## Cl2 Li5 P1 S4 (space group Amm2)
r2SCAN meta-GGA results
electron effective mass m*: 1.17 m0

## Pt1 S2 Se2 Zr1, 2D slab, +1.5% uniaxial strain along the shortest lattice vector
GFN1-xTB (tight binding) results
remark: doubtful
electron effective mass m*: 0.73 m0

## N4 Sn3 (space group P31c)
PBE+D3 results
electron effective mass m*: 0.10 m0

## gamma-TaNO, -0.8% (001) biaxial strain
r2SCAN meta-GGA results
electron effective mass m*: 1.11 m0

## ordered SnS₀.₅Se₀.₂₅Te₀.₂₅ (space group Pm)
rev-vdW-DF2 results
electron effective mass m*: 0.23 m0

## ordered Hf₀.₂₅Zr₀.₂₅Ti₀.₅O₂ (space group C2/m), -1% (100) biaxial strain
DFT (PBE) results
remark: doubtful
electron effective mass m*: 0.92 m0

## CdSnO3 (space group C2/m), +2% biaxial strain in the (010) plane, other dimensions held
DFT (PBEsol) results
remark: doubtful: the gap is so narrow that the bands may be inverted
electron effective mass m*: 0.10 m0

## Li2GaAlO4 (space group C2/m)
GLLB-SC results
electron effective mass m*: 0.52 m0

## Na2O (space group Pnma), +3% uniaxial strain along [100], other dimensions held
DFT (PBE) results
electron effective mass m*: 0.29 m0

## In1 N4 Sc2 Y1 (space group R3̄m)
r2SCAN meta-GGA results
electron effective mass m*: 0.42 m0

## Al2 B2 Ga1 N5 (space group Cm)
DFT (PBEsol) results
remark: doubtful
electron effective mass m*: 0.41 m0

## O9 Pb3 Sn1 Zr2 (space group Cmmm)
DFT (PBEsol) results
remark: doubtful
electron effective mass m*: 0.30 m0

## Bi1 Cr2 La1 O6 (space group R3), pressurized to 5 GPa
DFT (PBE) results
electron effective mass m*: 0.53 m0

## LaH2F (space group P4/mmm)
DFT (PBEsol) results
electron effective mass m*: 0.91 m0

## SiWO5 (space group Pm), +1.5% biaxial strain in the (001) plane
DFT (PBEsol) results
remark: doubtful
electron effective mass m*: 1.73 m0

## 8H-SiC, +1.5% (101̄0) biaxial strain
GFN1-xTB (tight binding) results
electron effective mass m*: 0.55 m0
observed: unstrained SiC (phase not stated): electron mass = 0.6 m_e (mean value)

## Hf1 S1 Se1 (space group P2/m)
PBE+D3(BJ) results
electron effective mass m*: 0.39 m0

## ScBi2AlO6 (space group R3)
DFT (PBEsol) results
electron effective mass m*: 0.56 m0

## Al1 Bi1 Fe2 O6 (space group R3)
DFT-LDA results
electron effective mass m*: 1.63 m0

## Al1 As3 Ga2 (space group Imm2)
DFT (PBEsol) results
electron effective mass m*: 0.06 m0

## Cl6 K2 Sn1 (space group Fm3̄m), pressurized to 1 GPa
LDA (VWN) results
electron effective mass m*: 0.38 m0

## Cd1 Mg3 O6 Zn2 (space group P3m1)
DFT-LDA results
electron effective mass m*: 0.24 m0

## Hf1 Ni1 Sn1 (space group F4̄3m), in the unit cell of HfPdSn
DFT (PBE) results
electron effective mass m*: 0.56 m0

## O2 Sn1 Zn1 (space group P4mm)
DFT-LDA results
remark: doubtful
electron effective mass m*: 0.34 m0

## Hf1 La1 N1 O2 (space group Pmma), in the unit cell of LaTiNO₂
DFT (PBEsol) results
electron effective mass m*: 0.47 m0

## Al6 Ga1 N7 (space group R3m), -3% (0001) biaxial strain
r2SCAN+D3(BJ) results
electron effective mass m*: 0.38 m0

## C2 Si1 Zr1 (space group P6₃mc)
mBJ results
electron effective mass m*: 0.27 m0

## ordered Al₂S₁.₅Se₁.₅ (space group P2/m)
PBE+D3(BJ) results
remark: doubtful
electron effective mass m*: 0.29 m0

## Pt1 S4 Sn1, 2D slab, +2% uniaxial strain along the shortest lattice vector
r2SCAN meta-GGA results
electron effective mass m*: 0.53 m0

## ordered W₀.₅Mo₀.₅Te₂ (space group P6̄m2)
rSCAN results
electron effective mass m*: 0.47 m0

## gamma-WO₃, ε_[100] = +2%, uniaxial
DFT (PBE) results
remark: doubtful
electron effective mass m*: 0.36 m0
observed: unstrained WO3 (P21/c): electron mass = 0.9 m_e (298 K, approximate value)

## Ba2BiTaO6 (space group R-3), +1% uniaxial strain along [0001]
optB88-vdW results
electron effective mass m*: 0.47 m0